DFT results

rutile IrO2, neutral point defect V_Ir, periodic cell with 24 atoms by GGA-PBEsol -> N(E) within ~0.4 eV of EF 0.546 states/eV per atom
ZrTe2 (C2/m, No. 12) by DFT-LDA -> N(E) within ~0.4 eV of EF 0.357 states/eV per atom, polycrystalline shear modulus in the Voigt-Reuss-Hill approximation 37.27 GPa, aggregate Young's modulus Y (VRH) 95.55 GPa, Voigt-Reuss-Hill Poisson ratio ν_VRH 0.282, vL (polycrystal) 4.047 km/s, polycrystalline shear wave velocity 2.231 km/s